Formula, Symmetry, Functional, Result
Pd3Ag, Pm-3m, r2SCAN, mean Bader basin volume (Pd) 15.7 Å³; mean Bader basin volume (Ag) 14.8 Å³
orthorhombic Fe5IrPt4, "Pmmm, no. 47", r2SCAN, mean Bader basin volume (Fe) 9.8 Å³; mean Bader basin volume (Ir) 17.3 Å³; mean Bader basin volume (Pt) 17.9 Å³
triclinic (NHXeSF5)(AsF6), "P-1, no. 2", r2SCAN+rVV10, mean Bader basin volume (As) 5.0 Å³; mean Bader basin volume (N) 12.5 Å³; mean Bader basin volume (H) 2.3 Å³; mean Bader basin volume (Xe) 32.0 Å³; mean Bader basin volume (S) 3.2 Å³; mean Bader basin volume (F) 14.1 Å³
monoclinic RbAgMn2Br6, "C2/c, no. 15", r2SCAN+U+rVV10, mean Bader basin volume (Rb) 26.8 Å³; mean Bader basin volume (Ag) 24.4 Å³; mean Bader basin volume (Mn) 15.5 Å³; mean Bader basin volume (Br) 40.2 Å³
tetragonal SrPtIn5, "P4/mmm, no. 123", r2SCAN, mean Bader basin volume (Sr) 18.5 Å³; mean Bader basin volume (Pt) 26.0 Å³; mean Bader basin volume (In) 25.9 Å³
monoclinic SbAs2, "C2/m, no. 12", r2SCAN+rVV10, mean Bader basin volume (Sb) 27.9 Å³; mean Bader basin volume (As) 23.4 Å³
hexagonal Ba5Mn3O12Cl, "P63/m, no. 176", r2SCAN+U, mean Bader basin volume (Ba) 24.3 Å³; mean Bader basin volume (Mn) 7.9 Å³; mean Bader basin volume (Cl) 29.6 Å³; mean Bader basin volume (O) 16.3 Å³
tetragonal Mg6AuGa, "I4/mmm, no. 139", r2SCAN, mean Bader basin volume (Mg) 13.7 Å³; mean Bader basin volume (Au) 42.9 Å³; mean Bader basin volume (Ga) 34.8 Å³
orthorhombic MoRuP, "Pnma, no. 62", r2SCAN, mean Bader basin volume (Mo) 13.4 Å³; mean Bader basin volume (Ru) 14.1 Å³; mean Bader basin volume (P) 13.0 Å³
monoclinic HfTi2Mn9, "C2/m, no. 12", r2SCAN, mean Bader basin volume (Hf) 15.8 Å³; mean Bader basin volume (Ti) 11.7 Å³; mean Bader basin volume (Mn) 15.1 Å³
AmAtF, P4/nmm, r2SCAN+rVV10, mean Bader basin volume (Am) 22.6 Å³; mean Bader basin volume (At) 46.8 Å³; mean Bader basin volume (F) 12.9 Å³
α-Ga2O3, R-3c, r2SCAN, mean Bader basin volume (Ga) 7.1 Å³; mean Bader basin volume (O) 11.3 Å³
hexagonal Nb4InGeC2, "P-6m2, no. 187", r2SCAN, mean Bader basin volume (Nb) 13.7 Å³; mean Bader basin volume (In) 23.4 Å³; mean Bader basin volume (Ge) 19.5 Å³; mean Bader basin volume (C) 11.5 Å³
Ca2Ag3GaSn4, P-4m2, r2SCAN, mean Bader basin volume (Ca) 16.1 Å³; mean Bader basin volume (Ag) 24.8 Å³; mean Bader basin volume (Ga) 21.1 Å³; mean Bader basin volume (Sn) 28.6 Å³
monoclinic Rb2ZnNp3O12, "C2/m, no. 12", r2SCAN+U, mean Bader basin volume (Rb) 31.3 Å³; mean Bader basin volume (Zn) 8.5 Å³; mean Bader basin volume (Np) 13.6 Å³; mean Bader basin volume (O) 16.3 Å³
trigonal AlIr2O6, "P321, no. 150", r2SCAN, mean Bader basin volume (Al) 3.1 Å³; mean Bader basin volume (Ir) 11.7 Å³; mean Bader basin volume (O) 10.4 Å³
tetragonal Cr2NiB2, "P4/mbm, no. 127", r2SCAN, mean Bader basin volume (Cr) 8.7 Å³; mean Bader basin volume (Ni) 10.6 Å³; mean Bader basin volume (B) 8.4 Å³
tetragonal MgPt7Ge2Bi2, "I4/mmm, no. 139", r2SCAN, mean Bader basin volume (Mg) 5.0 Å³; mean Bader basin volume (Pt) 21.4 Å³; mean Bader basin volume (Ge) 16.5 Å³; mean Bader basin volume (Bi) 24.0 Å³
monoclinic LiBa4Mo2N7, "P2/c, no. 13", r2SCAN, mean Bader basin volume (Li) 3.4 Å³; mean Bader basin volume (Ba) 25.4 Å³; mean Bader basin volume (Mo) 12.0 Å³; mean Bader basin volume (N) 18.3 Å³
cubic ZnGaCr4S8, "F-43m, no. 216", r2SCAN, mean Bader basin volume (Zn) 13.4 Å³; mean Bader basin volume (Ga) 13.6 Å³; mean Bader basin volume (Cr) 9.8 Å³; mean Bader basin volume (S) 23.2 Å³
Ca2Ag3TaO6, C2/m, r2SCAN, mean Bader basin volume (Ag) 22.3 Å³; mean Bader basin volume (Ca) 11.7 Å³; mean Bader basin volume (Ta) 9.1 Å³; mean Bader basin volume (O) 14.0 Å³
tetragonal ScRhIn4Ga, "P4/mmm, no. 123", r2SCAN, mean Bader basin volume (Sc) 12.7 Å³; mean Bader basin volume (Rh) 20.8 Å³; mean Bader basin volume (In) 22.5 Å³; mean Bader basin volume (Ga) 22.6 Å³
orthorhombic C3H6ClN3O4, "Cmc21, no. 36", r2SCAN+rVV10, mean Bader basin volume (C) 7.3 Å³; mean Bader basin volume (H) 4.5 Å³; mean Bader basin volume (O) 15.0 Å³; mean Bader basin volume (N) 7.5 Å³; mean Bader basin volume (Cl) 32.6 Å³
YVSeS3, P-1, r2SCAN+rVV10, mean Bader basin volume (Y) 14.7 Å³; mean Bader basin volume (V) 9.8 Å³; mean Bader basin volume (Se) 36.5 Å³; mean Bader basin volume (S) 29.9 Å³